- CAN-type SiO2 at 350 K and 4 bar: PBE-D3(BJ) lattice energy relative to the quartz form 10.4 kJ/mol per T